Computed values

We ran LAK on HgFe3C [Pm-3m, #221] and found that its average DOS within approximately ±0.2 eV of the Fermi level is 0.631 states/eV per atom, its spin polarisation in the vicinity of the Fermi level is -50.86 % and its highest spin moment of any atom is 2.980 μB.
When PdCoRuSi6 [P3m1, #156] is calculated with r2SCAN meta-GGA, the average DOS within approximately ±0.2 eV of the Fermi level is 0.314 states/eV per atom.
We ran r2SCAN meta-GGA on Cd2SrGe2 [I4/mmm, #139] (in the unit cell of SrZn2Ge2) and found that its average DOS within approximately ±0.2 eV of the Fermi level is 0.241 states/eV per atom.
When TaHf4C5 [R-3m, #166] ((10-10) in-plane biaxial strain of +2%) is calculated with r2SCAN meta-GGA, the average DOS within approximately ±0.2 eV of the Fermi level is 0.181 states/eV per atom.
When NiPtIr2Si4 [Pm, #6] (-3% (001) biaxial strain, out-of-plane dimension fixed) is calculated with DFT (PBE), the average DOS within approximately ±0.2 eV of the Fermi level is 0.198 states/eV per atom.
When Al3Cu3Ni2 [P4mm, #99] is calculated with WC, the average DOS within approximately ±0.2 eV of the Fermi level is 0.403 states/eV per atom.
When columbium carbide (NbC) [Fm-3m, #225] (in the unit cell of HfC) is calculated with r2SCAN meta-GGA, the average DOS within approximately ±0.2 eV of the Fermi level is 0.404 states/eV per atom and the mean Fermi velocity ⟨vF⟩ is 7.604 10⁵ m/s.
When VCdN2 [R-3m, #166] is calculated with DFT (PBE), the average DOS within approximately ±0.2 eV of the Fermi level is 0.443 states/eV per atom, the mean Fermi velocity ⟨vF⟩ is 1.990 10⁵ m/s, the spin polarisation in the vicinity of the Fermi level is 77.38 % and the highest spin moment of any atom is 0.937 μB.
When InCuPt2 [P4/mmm, #123] is calculated with WC, the average DOS within approximately ±0.2 eV of the Fermi level is 0.266 states/eV per atom and the mean Fermi velocity ⟨vF⟩ is 6.227 10⁵ m/s.
We ran DFT (PBE) on a sheet of InSb (remark: doubtful) and found that its average DOS within approximately ±0.2 eV of the Fermi level is 0.296 states/eV per atom.
When CuGaO2 [P4mm] is calculated with DFT-LDA, the average DOS within approximately ±0.2 eV of the Fermi level is 0.349 states/eV per atom.
We ran LAK on lithium iron arsenide (LiFeAs) [P4/nmm, #129] and found that its average DOS within approximately ±0.2 eV of the Fermi level is 0.491 states/eV per atom, its spin polarisation in the vicinity of the Fermi level is -5.92 % and its highest spin moment of any atom is 2.417 μB.
When Ti4CN3 [Pm-3m, #221] (uniaxial strain ε = +1% along [110]) is calculated with rVV10, the average DOS within approximately ±0.2 eV of the Fermi level is 0.375 states/eV per atom.
When double perovskite strontium copper tungstate is calculated with AM05 (remark: doubtful), the average DOS within approximately ±0.2 eV of the Fermi level is 0.191 states/eV per atom and the spin polarisation in the vicinity of the Fermi level is -6.54 %.
We ran WC on L21-AlNi2Ti and found that its average DOS within approximately ±0.2 eV of the Fermi level is 0.848 states/eV per atom and its mean Fermi velocity ⟨vF⟩ is 2.962 10⁵ m/s.
We ran vdW-DF-cx on Al2GaInSe6 [P-3m1, #164] (+3% (10-10) biaxial strain, out-of-plane dimension fixed) and found that its average DOS within approximately ±0.2 eV of the Fermi level is 0.433 states/eV per atom.
When Pd3Co5 [C2/m, #12] is calculated with WC, the average DOS within approximately ±0.2 eV of the Fermi level is 1.005 states/eV per atom, the spin polarisation in the vicinity of the Fermi level is -72.76 % and the highest spin moment of any atom is 1.881 μB.
When IrTiHf2Si4 [Pm, #6] (uniaxial strain ε = -0.75% along [010]) is calculated with rSCAN, the average DOS within approximately ±0.2 eV of the Fermi level is 0.405 states/eV per atom.
When a sheet of YTe3 is calculated with DFT (PBE), the average DOS within approximately ±0.2 eV of the Fermi level is 0.242 states/eV per atom.
We ran LDA (VWN) on a nanosheet of ReSnS4 (remark: doubtful) and found that its average DOS within approximately ±0.2 eV of the Fermi level is 0.179 states/eV per atom.
When Hf2CAs [R-3m, #166] is calculated with DFT (PBE), the average DOS within approximately ±0.2 eV of the Fermi level is 0.364 states/eV per atom and the mean Fermi velocity ⟨vF⟩ is 5.980 10⁵ m/s.
We ran DFT (PBE) on AlNi2W [Fm-3m, #225] (at 8 GPa) and found that its average DOS within approximately ±0.2 eV of the Fermi level is 0.641 states/eV per atom.
When GaInAg7Au [Pm, #6] (in the unit cell of AuAg7InSn) is calculated with vdW-DF-C09, the average DOS within approximately ±0.2 eV of the Fermi level is 0.314 states/eV per atom.
We ran DFT (PBE) on MoTi [Pm-3m, #221] and found that its average DOS within approximately ±0.2 eV of the Fermi level is 1.752 states/eV per atom, its mean Fermi velocity ⟨vF⟩ is 4.217 10⁵ m/s and its energy difference ΔE with respect to the Cmme phase is -23.27 meV atom⁻¹.
We ran DFT (PBE) on CuZn4 [C2/m] (+2% uniaxial strain along [100]) and found that its average DOS within approximately ±0.2 eV of the Fermi level is 0.185 states/eV per atom and its uniaxial stress (+ tensile, − compressive) is 2.606 GPa.
We ran DFT (PBEsol) on MoNb2HfN4 [P2/m, #10] (+3% (001) biaxial strain, out-of-plane dimension fixed) and found that its average DOS within approximately ±0.2 eV of the Fermi level is 0.327 states/eV per atom, its strain energy per atom is 39.85 meV atom⁻¹ and its mean biaxial stress (tension positive) is 18.83 GPa.
We ran DFT (PBEsol) on ordered InP0.5Sb0.5 [R3m, #160] (at 6 GPa) (remark: doubtful) and found that its average DOS within approximately ±0.2 eV of the Fermi level is 0.050 states/eV per atom.
We ran DFT (PBEsol) on MnPt [P4/mmm, #123] ((110) in-plane biaxial strain of -0.5%) (remark: not the ground state) and found that its average DOS within approximately ±0.2 eV of the Fermi level is 0.623 states/eV per atom, its mean Fermi velocity ⟨vF⟩ is 4.789 10⁵ m/s, its spin polarisation in the vicinity of the Fermi level is -6.79 %, its highest spin moment of any atom is 3.618 μB, its strain energy per atom is 0.730 meV atom⁻¹ and its mean biaxial stress (tension positive) is -1.378 GPa. Experiment gives unstrained MnPt (P4/mmm) an ordered moment of 4.3 μB (for Mn, atomically ordered).
When Fe4SeTe3 [P-6m2] is calculated with r2SCAN meta-GGA, the average DOS within approximately ±0.2 eV of the Fermi level is 0.766 states/eV per atom, the spin polarisation in the vicinity of the Fermi level is -42.47 % and the highest spin moment of any atom is 2.579 μB.
We ran DFT (PBE) on Ni3Fe5 [Im-3m, #229] and found that its average DOS within approximately ±0.2 eV of the Fermi level is 1.444 states/eV per atom, its spin polarisation in the vicinity of the Fermi level is -76.18 % and its highest spin moment of any atom is 2.741 μB.
When a nanosheet of ordered MoS0.25Te1.75 is calculated with DFT (PBE), the average DOS within approximately ±0.2 eV of the Fermi level is 0.304 states/eV per atom.
When NiCoSi4 [P4/mmm, #123] (under uniaxial strain of +1.5% in the [001] direction, other dimensions fixed) is calculated with AM05, the average DOS within approximately ±0.2 eV of the Fermi level is 0.190 states/eV per atom, the strain energy per atom is 2.191 meV atom⁻¹ and the uniaxial stress (+ tensile, − compressive) is 3.747 GPa.